Rb<sub>3</sub>Ba<sub>2</sub>PuO<sub>6</sub> (C2/m)
functional: DFT (r2SCAN)
NN Pu–O separation: 2.18 Å
NN Ba–O separation: 2.69 Å
NN Rb–O separation: 2.85 Å